Task: estimate the r2SCAN result for the Na_{C} defect in cubic diamond (carbon) (net spin moment: 3 μB for charge 0, 2 μB for charge -1) (remark: the spin is unsure; such values missed their lab check).
Answer: relaxation energy (charge 0, from the geometry of charge -1) 0.08 eV, Huang Rhys factor (charge 0, from the geometry of charge -1) 2.6, effective phonon energy (charge 0, along the 0/-1 configuration coordinate) 31 meV, relaxation energy (charge -1, from the geometry of charge 0) 0.04 eV, Huang Rhys factor (charge -1, from the geometry of charge 0) 1.2 and effective phonon energy (charge -1, along the 0/-1 configuration coordinate) 36 meV

Task: estimate the PBEsol result for polar orthorhombic (Pca21) ZrO2 with V on 3.12% of the cation sites and N on 1.56% of the anion sites (stress-free, one quasi-random Zr31VO63N cell, single domain, axis 1 the long one and 3 along the polarization as counted from fluorite) (remark: not checked against measurements; functionals disagree widely).
Answer: piezoelectric constant e33 -1.68 C/m²

Q: What does r2SCAN+rVV10 give for the reaction CH4(g) + H* → CH3* + H2(g) (exchange with a surface group; the two bonds swap partners) at a surface Si atom on hydrogen-covered (11-20) surface of 4H-SiC (calculated in a cell of 1.07 square nanometers) (remark: not checked against measurements)?
A: The activation barrier (from the adsorbed state) is 3.48 eV, the transition-state energy (relative to the separated reactants) is 3.36 eV, the reverse barrier (from the adsorbed products) is 3.10 eV and the overall barrier (largest rise from any state to a later one, desorption included) is 3.48 eV.

Q: What does r2SCAN+rVV10 on rev-vdW-DF2 geometries give for an ordered monolayer of the carboxylic acid C13H10O2 (R-COOH → RCOO* + H*, R = biphenyl-4-yl, H* on a surface anion) on uncoated AlN(10-10) substrate (Γ = 4.32 molecules nm⁻², 2/cell) (remark: not checked against measurements)?
A: The reaction energy per molecule (from the uncoated surface and the gas, negative if favourable) is -4.98 eV.

Task: estimate the rev-vdW-DF2 result for NH2NH adsorbed on Ru(10-15) precovered with 2.4 Me-amd per nm² (1.69 nm² cell, Me-amd: N,N'-dimethylacetamidinate).
Answer: net Bader charge on the adsorbate -0.35 e, work function change on adsorption -0.19 eV and highest harmonic wavenumber of the adsorbate 3335 cm-1

Q: What does r2SCAN give for an O atom (bonded to 4 In; 3.67 Å from the defect) at interstitial H (charge +1; as a hydroxyl; nearest metals In at 2.6 Å, In at 2.6 Å, Zn at 2.7 Å, In at 2.8 Å and In at 3.3 Å) in amorphous 10:1:1 indium-gallium-zinc oxide (remark: not checked against measurements; a learned potential made the glass; without the cell's charged background, about 0.2 eV higher per unit of positive charge; with the core hole its sign may differ)?
A: The initial-state O 1s binding-energy shift (relative to its element's mean in the defect-free film) is 0.31 eV and the initial-state O 1s binding-energy shift (relative to the same atom without the defect) is -0.13 eV.

Q: What does optB88-vdW//rev-vdW-DF2 give for the reaction Ni(tmeda)* → Ni* + tmeda* on Si-terminated NiSi2(111) precovered with 15.6 Ni per nm² (1.15 nm² cell, tmeda: tetramethylethylenediamine) (remark: the same calculation in rev-vdW-DF2 missed its lab check on clean surfaces' barriers; the barrier may be too high, as the path starts above the reactants' lowest state; the saddle has no imaginary mode on a rigid slab; the program warned about an electronic state)?
A: The activation barrier from the adsorbed reactant is 0.70 eV, the reverse activation barrier from the separately adsorbed products is 0.73 eV and the energy of the transition state less that on the clean surface, both relative to the gas is 0.54 eV.

Task: estimate the r2SCAN+rVV10 result for a shorted capacitor of polar (Pca21) Hf0.5Zr0.5O2 (001) between Mo(110) electrodes (8 cation planes thick, ordered alloy, bcc Mo strained to fit the film, abrupt single-domain model, polarization counted from cubic fluorite, polarized from bottom to top, with one added H atom between cation planes 2 and 3 from the bottom, one per 79 Å², neutral cell, planes counted from the interface that the polarization points away from) (remark: not checked against measurements).
Answer: density of states at the Fermi level in cation plane 1 0.11 per eV per cation, density of states at the Fermi level in cation plane 2 0.0077 per eV per cation, density of states at the Fermi level in cation plane 3 0.00043 per eV per cation, density of states at the Fermi level in cation plane 4 3.6e-05 per eV per cation, density of states at the Fermi level in cation plane 5 5.6e-05 per eV per cation and density of states at the Fermi level in cation plane 6 0.00069 per eV per cation

Q: What does ωB97M-V//r2SCAN+rVV10 give for GaEt3 adsorbed on aminated monoclinic HfO2(001), with 3.8 bridging NH2 and 3.8 bridging OH per nm² (not dissociated, surface concentration 0.95E14 cm-2) (remark: not checked against measurements; the surface is metastable, as it has a lower form)?
A: The adsorption energy (negative if bound) is -1.36 eV.

Task: estimate the HSE06 result for Tc on Ga's site in hexagonal GaN (charge +1, spin 1/2, about Cs symmetry, nucleus: Ga with 4 N at 1.93 to 1.99 Å, 3.21 Å from the atom with the most spin, mean of 2 alike) (remark: the isotropic part lacks core polarization).
Answer: principal ⁶⁹Ga hyperfine value (smallest in size) 65.2 MHz, principal ⁶⁹Ga hyperfine value (middle in size) 65.6 MHz and principal ⁶⁹Ga hyperfine value (largest in size) 81.4 MHz

Task: estimate the HSE06 result for Rh on Al's site in α-Al2O3 (R-3c) (charge -2, spin 1, about C3 symmetry, nucleus: Al with 6 O at 1.81 to 2.08 Å, 2.75 Å from the atom with the most spin, mean of 3 alike) (remark: the isotropic part lacks core polarization).
Answer: isotropic ²⁷Al hyperfine coupling a -2.31 MHz and axial ²⁷Al hyperfine coupling b (A∥ = a + 2b) 0.78 MHz

Q: What does DD-r2SCAN give for the Os_{Sn} defect in tetragonal rutile stannic oxide (N↑ − N↓ equivalent to 0 μB at q = +2 and 1 μB at q = +1, higher-lying local minimum at q = +1) (remark: a lower electronic state was found; such values missed their lab check)?
A: The vertical emission energy if radiative (electron capture at charge +2) is 1.64 eV, the vertical photoionization energy (electron release from charge +1) is 3.44 eV, the vertical emission energy if radiative (hole capture at charge +1) is 0.55 eV and the vertical photoionization energy (hole release from charge +2) is 2.35 eV.

Q: What does r2SCAN+rVV10 give for the etch step *TaF2 + *F → TaF3(g) (the Ta is an adatom, and takes F from the terrace) on F-covered Ta(110) (3.3 F atoms per nm² on the terrace) (simulation cell with a 1.23 nm² cross-section parallel to the surface) (remark: not checked against measurements)?
A: The reaction energy (to the adsorbed products, before desorption) is 1.00 eV and the reaction energy (to the adsorbed product in its lowest form found) is 0.79 eV.

Task: estimate the ωB97M-V//ωB97X-D3(BJ) result for the gas-phase dissociation SiF3(iPr-amd) → SiF3 + iPr-amd (iPr-amd: N,N'-diisopropylacetamidinato) (remark: not checked against measurements).
Answer: bond dissociation energy at 0 K 4.87 eV

Q: What does PBEsol on rescaled r2SCAN geometries give for decohesion between adjacent (111) planes in NbC (niobium(IV) carbide) (Fm-3m, no. 225) (cleaved between atomic layers 1.29 Å apart, one surface C-terminated and the other Nb-terminated) (remark: not checked against measurements; may be of another magnetic state)?
A: The rigid work of separation (both faces together, unrelaxed) is 10.07 J/m² and the peak traction (in rigid separation, estimated at r2SCAN's peak opening) is 67.2 GPa.

Task: estimate the HSE06 on r2SCAN geometries result for an O atom (bonded to 1 Ga and 3 Zn at 1.86 to 2.08 Å) in amorphous Ga-Zn-O with Ga:Zn = 1:1 (pristine, quenched model 6) (remark: such values missed their lab check; a learned potential made the glass).
Answer: quadrupole coupling C_Q of ¹⁷O -2.12 MHz

Task: estimate the r2SCAN result for vacancy-mediated Cd diffusion in Cu (copper) (Fm-3m, no. 225) (Cu-site substitutional–vacancy pair, vacancy also on the Cu site) (remark: this method missed its lab check on differences between solutes).
Answer: activation energy of diffusion with equilibrium vacancies 1.71 eV and activation energy of diffusion at a fixed vacancy concentration 0.55 eV

Q: What does HISS give for an Al vacancy near the SiO2/Al0.25Ga0.75N interface, polar faces of Al0.25Ga0.75N (depth 3.1 Å into Al0.25Ga0.75N from interface 1 (metal-face Al0.25Ga0.75N(0001)/SiO2 interface), bonded to 4 N) (remark: one site in one model; the defect moves or rebonds away from this site; not converged with the cell's size; a broken-symmetry spin state; the same calculation in HSE06 missed its lab check)?
A: The effective correlation energy U (charge +2) is -1.33 eV.

Q: What does r2SCAN+rVV10 give for AsH3 on pristine TiN(111) with an outermost Ti layer (not dissociated, surface concentration 1.08E14 cm-2) (remark: the slab's magnetism is unchecked; the slab's magnetism is probably much exaggerated; at best metastable, as a reacted form is lower in r2SCAN+rVV10)?
A: The shortest bond from adsorbate As to surface Ti is 2.60 Å and the largest change in As-H bond length on adsorption is 0.001 Å.

Task: estimate the DD-RSH-CAM result for the Cu_{Ge} defect in zinc blende Ge0.5Si0.5 (F-43m, no. 216) (remark: less sure for a partly filled d or f shell; a charge may not be stable; this method missed its lab check).
Answer: transition level above valence band (+1/0) 0.10 eV, transition level below conduction band (+1/0) 0.91 eV, transition level above valence band (0/-1) 0.33 eV and transition level below conduction band (0/-1) 0.68 eV

Q: What does PBEsol + Kubo-Greenwood give for Cr randomly substituted for Mo in Mo (molybdenum) (Im-3m, no. 229) (defect-to-lattice-site ratio 6.0:100, initial spin moments aligned parallel, no thermal displacements, directional average, majority and minority spin channels as parallel resistors) (remark: the extrapolation to zero broadening is over 20% unsure; spin mixing could raise it)?
A: The residual resistivity is 1.1 μΩ cm and the residual resistivity per defect concentration is 0.18 μΩ cm per % of sites.

Q: What does r2SCAN-D4//ωB97X-D3(BJ) give for the gas-phase reaction RuCp2 + Si(NH2)(OSiH3)3 → Ru(NH2)Cp + Si(OSiH3)3(cyclo[CHCHCHCHCH]) (second reactant: a molecular model of an amino group on oxide; surface modeled: silicon oxynitride) (remark: not checked against measurements; another of the model's groups binds in the highest saddle, which may lie too low)?
A: The transition-state enthalpy at 298 K (relative to the separated reactants, singlet path, step 2 of 2) is 232.9 kJ/mol.

Task: estimate the B3LYP-D4/C-PCM result for the second intermediate in the aqueous cleavage of the Si-N bond of SiF3-N(SiH3)2 (a cluster model of silicon nitride) by H3PO4 (6 further explicit waters, etchant at 1 mol/L, associative path; at this point: adduct).
Answer: Si-N distance (bond to the leaving group) 1.953 Å, Si-O distance (new bond) 1.657 Å and angle between the new bond and the bond to the leaving group 88 degrees

Task: estimate the r2SCAN-D4//ωB97X-D3(BJ) result for the gas-phase abstraction Ru(Me-amd)2(CO)2 + OH → Ru(CH3NC(CH2)NCH3)(Me-amd)(CO)2 + H2O (Me-amd: N,N'-dimethylacetamidinate) (remark: the same calculation in ωB97M-V missed its lab check on activation energies).
Answer: activation enthalpy at 298 K (from separated reactants, doublet path) -37.0 kJ/mol